DFT results

TaN (tantalum mononitride) in P-6m2, WC-type phase, hydrostatically compressed to 4 GPa, then sheared along [1-100] on (0001), other stresses kept at their preload values, stress and strain measured from the preloaded state by r2SCAN → volume change (at 17.5% shear strain) 2.4 %, volume change (at 19.2% shear strain) 2.9 %, volume change (at 21% shear strain) 3.4 %
chlorine substituted for aluminum at the coincidence-site-lattice (CSL) interface of Al3Sc(111) and Ti(0001), interfacial solute density of one atom per 0.87 nm², 1:4 surface cells in coincidence at 0°, titanium layer strained by -1.6% and -1.6% by RPBE (remark: the same calculation in r2SCAN missed its lab check; an idealized interface, with no sites tried inside the Ti; the conductor would break within itself first) → Rice-Wang change in the work of separation per solute atom (negative if embrittling) (solute on the Al3Sc fracture surface) -2.04 eV